Computed values

CsTa3O8 [R-3m, no. 166] by HSE06 hybrid DFT => atomic volume 15.5 Å3/atom
Dy2PCl2 [P-3m1, no. 164] by r2SCAN meta-GGA => density 5.56 g cm⁻³, formation energy with respect to competing phases -49 meV per atom, density of states at the Fermi energy 0.23 per eV per atom
TaC [P63/mmc] by r²SCAN+rVV10 => intermediate principal plasma energy normalized to the largest 1, α_sol (flat surface) 42 %, visible light transmittance of a film 10 nm thick 17 %, localized surface plasmon resonance quality factor −ε1/ε2 at 633 nm 0.00, spectral reflectance at 633 nm 56 %, reflectance contrast between polarisations at 633 nm 2 points
MgRu2Ir3 [P4mm, no. 99] by r2SCAN meta-GGA => density 15.52 g cm⁻³, formation energy with respect to competing phases 114 meV per atom, cohesive energy Ec 6.03 eV per atom, density of states at the Fermi energy 0.74 per eV per atom
GaSn2Ge2 [I-4, no. 82], wavelength: 633, thickness: 10 by r²SCAN+rVV10, for the best-conducting or the mean polarisation (remark: above a zero of ε1 at 1.28 eV that is too damped to count) => energy of the first plasmon for the polarisation of highest conductivity or averaged over polarisations 14.31 eV
BiTa7O19 [P-6c2, no. 188] by HSE06 hybrid DFT => ion-clamped dielectric constant 5.02, wavenumber of the lowest optical phonon at the Γ point 41 cm-1, maximum zone-center phonon frequency with LO-TO splitting 1010 cm-1
Mn2GaCr3Se8 [R-3m, no. 166] by HSE06 hybrid DFT => computed min. direct gap 1.06 eV, computed Eg^SOC 0.94 eV
Pb2Lu2O5 [P-4m2, no. 115] by r²SCAN with independent particles and HSE06's gap, where absorption reaches 1 per μm (remark: by direct transitions alone, 0.50 eV above the indirect gap) => photon energy at α = 1 × 10⁴ cm⁻¹ 3.23 eV
ScW2B4 [Immm, no. 71] by r2SCAN meta-GGA => density 10.83 g cm⁻³, formation energy with respect to competing phases -1 meV per atom, cohesive energy Ec 7.05 eV per atom, density of states at the Fermi energy 0.17 per eV per atom
ZnGa2GeP4 [I-42m, no. 121] by r²SCAN+rVV10 => E_f -0.40 eV per atom
ordered BaZr0.75Ti0.25O3 [I4mm, no. 107] by r²SCANh, of the electrons alone, at long wavelengths => birefringence Δn 0.010, refractive index 2.125
ScZr4N5 [I4/m] by r2SCAN meta-GGA => density 6.69 g cm⁻³, formation energy with respect to competing phases 5 meV per atom, cohesive energy Ec 7.08 eV per atom, density of states at the Fermi energy 0.29 per eV per atom
Cu2ZnAl [P-3m1, no. 164] by DFT (PBEsol) => bulk modulus K 126 GPa
LiZnTiVN4 [Pc, no. 7] by r2SCAN meta-GGA => atomic volume 11.5 Å3/atom
TiSe [P63/mmc, no. 194] by r2SCAN meta-GGA => density 6.11 g cm⁻³, formation energy with respect to competing phases 64 meV per atom, cohesive energy Ec 4.82 eV per atom, density of states at the Fermi energy 0.21 per eV per atom
Li2Cd3GeTe3Se2S [Cm, no. 8] by r²SCAN+rVV10 => net magnetization 0.00 μB per atom
LuCuO3 [P63cm, no. 185] by r²SCAN+U+rVV10 => atomic volume 11.6 Å3/atom
ZrNbO3N [P-1, no. 2] by r2SCAN meta-GGA => bulk modulus K 227 GPa
Cs4Te3S3 [P1], (010) surface by r2SCAN meta-GGA => surface formation energy 0.16 J m⁻²
Rb3BSe3 [P63/m], (10-12) surface by r2SCAN meta-GGA => surface formation energy 0.20 J m⁻²
CaAl2SiS6 [Cmce, no. 64] by r2SCAN meta-GGA => atomic volume 22.9 Å3/atom
BP7O10N6 [P1] by r2SCAN meta-GGA => modulus of rigidity 59 GPa, E-modulus 134 GPa
LiZn2GaO4 [I-42m, no. 121], temperature: 300 by HSE06 hybrid DFT => lattice thermal cond. κ_latt ∥ c (T = 300 K, HSE06, Boltzmann eq.) 28.74 W m⁻¹ K⁻¹
Cs2MgCl4 [Pnma] by r2SCAN meta-GGA => modulus of rigidity 5 GPa, E-modulus 14 GPa